First-principles data

non-crystalline In-Ga oxide of metal composition In:Ga = 1:5, Ga atom (bonded to 4 O; 3.76 Å from the defect) at an O vacancy holding one H (charge +1; as H on metal; the missing O was bonded to 1 In and 2 Ga; nearest metals Ga at 1.7 Å, Ga at 1.8 Å, In at 2.6 Å, Ga at 3.3 Å and In at 3.7 Å) by HSE06 on r²SCAN geometries (remark: such values missed their lab check; a learned potential made the glass) → ⁷¹Ga quadrupolar coupling constant C_Q 16.5 MHz